Computed values

Task: estimate the evGW0@r2SCAN result for ScTaO₄ [#109].
Answer: computed band gap 5.21 eV

Q: What does WC give for Cs₂AuCl [#123]?
A: The energy of formation is -1.10 eV/atom.